AlSc in Pm-3m, isolated [110] nanowire with a diameter of 1.01 nm, made, wire stoichiometry Al10Sc10, 20 atoms in the 1D unit cell / DFT (r2SCAN) (remark: magnetic here, unlike the bulk, perhaps spuriously) / average bond length change upon relaxation from the ideal cut -1.1 % / maximum internuclear distance across the wire 8.5 Å